Computed values

HSE06+BSE run on scheelite-type BaWO4, at 3 GPa finished: exciton binding energy (lowest direct state) = 1.923 eV, excitation energy of the lowest-lying bright excitonic state = 4.768 eV, index of refraction at 589 nm (excitons included) = 1.964; vs experimental value: BaWO4 (tetragonal, I41/a) at ambient pressure: refractive index 1.84 (at 1064 nm)